{"formula": "Ruddlesden-Popper Sr2NdMn2O7", "xc": "r²SCAN", "enthalpy of formation [eV per atom]": -2.87}
{"formula": "cubic strontium magnesium tungstate", "xc": "r²SCAN", "enthalpy of formation [eV per atom]": -3.01}
{"formula": "monoclinic Li4BeF6", "sg": "Cc", "xc": "r²SCAN", "enthalpy of formation [eV per atom]": -3.23}
{"formula": "monoclinic Cd2Ge2Sb3N", "sg": "C2", "xc": "PBEsol", "enthalpy of formation [eV per atom]": 0.14}
{"formula": "Sc3AsSe3", "sg": "I4132", "case": "no spin", "xc": "r2SCAN+rVV10", "enthalpy of formation [eV per atom]": -1.86}
{"formula": "tetragonal RbK(OH)2", "sg": "I4/m", "xc": "r2SCAN+rVV10", "enthalpy of formation [eV per atom]": -1.45}
{"formula": "Ta2Fe3Ga", "sg": "P63/mmc", "xc": "r²SCAN", "enthalpy of formation [eV per atom]": -0.21}
{"formula": "tetragonal SrAg2V4O12", "sg": "P4/nbm", "xc": "HSE06", "enthalpy of formation [eV per atom]": -2.22}
{"formula": "cubic Fe3Cu", "sg": "Pm-3m", "xc": "r²SCAN", "enthalpy of formation [eV per atom]": 0.12}
{"formula": "rhombohedral Th2C", "sg": "R-3m", "xc": "r²SCAN", "enthalpy of formation [eV per atom]": -0.26}
{"formula": "trigonal Ni10ZnP3", "sg": "P-3m1", "xc": "r²SCAN", "enthalpy of formation [eV per atom]": -0.42}
{"formula": "monoclinic Mg2Sn2AsP3", "sg": "C2", "xc": "r2SCAN+rVV10", "enthalpy of formation [eV per atom]": -0.40}
{"formula": "trigonal Mn5Co6Ga", "sg": "P-3m1", "xc": "r²SCAN", "enthalpy of formation [eV per atom]": -0.15}
{"formula": "GeTe3", "sg": "P3m1", "xc": "rev-vdW-DF2", "enthalpy of formation [eV per atom]": -0.01}
{"formula": "tetragonal RbMg4As3", "sg": "P4/mmm", "xc": "r²SCAN", "enthalpy of formation [eV per atom]": -0.81}
{"formula": "cubic lanthanum(III) oxide", "measured": "La2O3 (A-type hexagonal, P-3m1): formation enthalpy -1793.7 kJ/mol", "xc": "r²SCAN", "enthalpy of formation [eV per atom]": -3.68}
{"formula": "tetragonal YNi4As2", "sg": "P42/mnm", "xc": "r²SCAN", "enthalpy of formation [eV per atom]": -0.65}
{"formula": "tetragonal Na7O2Cl3", "sg": "I4/mmm", "xc": "r²SCAN", "enthalpy of formation [eV per atom]": -1.71}
{"formula": "orthorhombic gallium antimonate", "sg": "Cmmm", "xc": "r²SCAN", "enthalpy of formation [eV per atom]": -1.79}
{"formula": "rhombohedral LaMoN3", "sg": "R3c", "xc": "HSE06", "enthalpy of formation [eV per atom]": -0.91}
{"formula": "monoclinic magnesium metaborate", "sg": "C2/c", "xc": "r2SCAN+rVV10", "enthalpy of formation [eV per atom]": -2.78}
{"formula": "CsCl-type MgPd", "case": "no spin", "xc": "r²SCAN", "enthalpy of formation [eV per atom]": -0.72}
{"formula": "triclinic V2OF5", "sg": "P1", "xc": "r2SCAN+U", "enthalpy of formation [eV per atom]": -3.04}
{"formula": "tetragonal Zr3SiO8", "sg": "I-42m", "xc": "r²SCAN", "enthalpy of formation [eV per atom]": -3.54}